Within r²SCAN+D3(BJ)-ATM, NaCuSe (space group Cmcm, #63) (at a pressure of 2 GPa) is found to have a static dielectric constant ε$_{0}$ of 9.7.

AgAuAl$_{2}$O$_{4}$ (space group P-6m2, #187) was studied in DFT-PBEsol, where its static dielectric constant ε$_{0}$ equals 11.8.

BaSrMgAs$_{2}$ (space group Cmc2$_{1}$, #36) was studied in DFT-PBEsol (remark: doubtful), where its static dielectric constant ε$_{0}$ equals 16.8.

Mg6TiO8 (space group Fm-3m) was studied in DFT-PBEsol, where its static dielectric constant ε$_{0}$ equals 12.4.

Rb$_{4}$K$_{2}$OTe$_{2}$ (space group I4/mmm, #139) was studied in DFT-PBEsol, where its static dielectric constant ε$_{0}$ equals 10.4.

Within r²SCAN+D3(BJ), TiAs$_{2}$O$_{6}$Cl$_{2}$ (space group P-3, #147) is found to have a static dielectric constant ε$_{0}$ of 8.1.

Within DFT-PBEsol, barium hexafluoronickelate(IV) (space group R-3m, #166) (+2% [1-100] uniaxial strain) is found to have a static dielectric constant ε$_{0}$ of 9.8.

Within DFT-PBEsol, Na$_{2}$AsPS$_{4}$ (space group P1, #1) (uniaxial [001] strain of +2%, laterally clamped) is found to have a static dielectric constant ε$_{0}$ of 8.4.

Within DFT-PBEsol, Cs2PbZn2Se3S (space group Cm) is found to have a static dielectric constant ε$_{0}$ of 16.4.

Within DFT (r2SCAN), LiAlTe$_{2}$O$_{8}$ (space group C2/m, #12) is found to have a static dielectric constant ε$_{0}$ of 9.2.

HfSnSi$_{2}$O$_{8}$ (space group I-4m2, #119) was studied in DFT-PBEsol, where its static dielectric constant ε$_{0}$ equals 12.0.

CsVN$_{2}$ (space group Fd-3m, #227) was studied in DFT-PBEsol (remark: doubtful), where its static dielectric constant ε$_{0}$ equals 53.8.

Within DFT-PBEsol, rhombohedral KNbO3 (space group R3m) (-1% biaxial strain in the (11-20) plane) is found to have a static dielectric constant ε$_{0}$ of 65.0. As measured, unstrained KNbO3 (Amm2) has a static permittivity of 1000 (single crystal, component paired with r42).

Within r²SCAN+D3(BJ)-ATM, SrBaO4 (space group C2) (on the lattice of SrCaO4) (remark: doubtful: this method may have relaxed the cell to another structure than the given one) is found to have a static dielectric constant ε$_{0}$ of 13.2.

Within DFT (r2SCAN), RbPtO$_{6}$Cl (space group P312, #149) is found to have a static dielectric constant ε$_{0}$ of 8.3.

Within DFT (r2SCAN), CsLaMo$_{2}$O$_{8}$ (space group P-3m1, #164) is found to have a static dielectric constant ε$_{0}$ of 7.2.

CsBrF$_{2}$ (space group Pnnm, #58) was studied in DFT-PBEsol, where its static dielectric constant ε$_{0}$ equals 6.0.

Zn$_{2}$Mg$_{2}$SeTe$_{3}$ (space group R3m, #160) (using the Cd$_{2}$Mg$_{2}$SeTe$_{3}$ cell parameters) was studied in DFT-PBEsol (remark: doubtful), where its static dielectric constant ε$_{0}$ equals 11.0.

K2Li2TiSe4 (space group C222) (+1.5% shear strain between [100] and [001]) was studied in DFT-PBEsol, where its static dielectric constant ε$_{0}$ equals 11.5.

CsNaOsO$_{4}$ (space group I-4, #82) was studied in r²SCAN+D3(BJ), where its static dielectric constant ε$_{0}$ equals 4.4.

Within DFT-PBEsol, 10H-zinc sulphide (-1.5% isotropic strain within the (11-20) plane) is found to have a static dielectric constant ε$_{0}$ of 8.8. Experimentally, unstrained ZnS (ZnS type) has a static permittivity of 8.3.

TlGaCl$_{6}$ (space group R-3, #148) was studied in DFT-PBEsol (remark: doubtful), where its static dielectric constant ε$_{0}$ equals 21.3.

PtSiS (space group Pca21) (at 15 GPa) was studied in DFT-PBEsol, where its static dielectric constant ε$_{0}$ equals 18.2.

Within DFT (r2SCAN), Sc$_{2}$SiGeO$_{7}$ (space group Cm, #8) (-0.75% isotropic strain within the (001) plane) is found to have a static dielectric constant ε$_{0}$ of 10.7.

LaCuS$_{2}$ (space group P3m1, #156) (at a pressure of 3 GPa) was studied in r²SCAN+D3(BJ), where its static dielectric constant ε$_{0}$ equals 13.8.

Within DFT-PBEsol, Mg$_{4}$AsPN$_{6}$ (space group Cm, #8) is found to have a static dielectric constant ε$_{0}$ of 9.4.

BeZnSi$_{2}$Sb$_{4}$ (space group I-4, #82) was studied in DFT (r2SCAN) (remark: doubtful), where its static dielectric constant ε$_{0}$ equals 13.7.

Within DFT-PBEsol, Cs3LiMoWO8 (space group P3m1) is found to have a static dielectric constant ε$_{0}$ of 8.0.

Sr4SnPbO8 (space group C2/m) (on the lattice of Sr4TiSnO8) was studied in DFT-PBEsol, where its static dielectric constant ε$_{0}$ equals 23.4.

Within DFT-PBEsol, BaYF$_{5}$ (space group P4/mmm, #123) (biaxially strained by -2.25% in the (001) plane, cell otherwise fixed) is found to have a static dielectric constant ε$_{0}$ of 11.1.

orthorhombic LaScO3 (space group Pnma) (+2.4% uniaxial strain along [010]) was studied in DFT-PBEsol, where its static dielectric constant ε$_{0}$ equals 33.2. When unstrained LaScO3 (Pnma) is measured, the static permittivity is 30 (298 K).

GaAl$_{4}$Sb$_{5}$ (space group I-4m2, #119) was studied in DFT-PBEsol (remark: doubtful), where its static dielectric constant ε$_{0}$ equals 14.3.